Simulation summary

Within optB88-vdW, Ruddlesden-Popper barium orthoplumbate(001) (space group #139) (19.9 Å thick film) (remark: doubtful: it includes the strain energy of another functional's geometry) is found to have a surface formation energy of 0.8 J/m².
Within HSE03, a 2D slab of Sc2F3Br3 (remark: doubtful) is found to have a valence band maximum below the vacuum level of 6.8 eV.
Within HSE06@PBE, Hg2MgS2Se(11-20) (space group #156) (8.5 Å thick film) is found to have an electron affinity χ of 4.4 eV.
Within PBEsol, a neutral magnesium monovacancy (V_Mg) (next to 2 Ca and 10 Mg) in NbMg14Ca (space group #187) (48 atoms per supercell) is found to have an average displacement of first-nearest-neighbor atoms away from the defect site of -0.031 Å and a largest displacement magnitude among host-lattice atoms of 0.332 Å.
The (11-20) surface of GaAlN2 (space group P3m1) (4.8 Å film) was studied in PBE, where its valence band maximum below the vacuum level equals 5.4 eV.
Within PBEsol, the (11-20) surface of Sn2Si3C4Ge (space group R3m) (5.1 Å film) is found to have a surface formation energy of 1.4 J/m².
Cd substituting for Al in alpha-LiAlO2 (space group R-3m) (under +1% of biaxial strain in the (0001) plane ({111} on the underlying cubic axes), 25% Cd) was studied in PBE, where its net spin magnetization integrated over the cell equals 1 Bohr magnetons and its largest single-site spin moment (m_max) equals 0.156 Bohr magnetons.
Within PBE, Ta4ZrC5 (space group #12) is found to have a lattice parameter a of 10.60 Å, a unit cell dimension b of 3.194 Å and a unit-cell parameter c of 7.830 Å.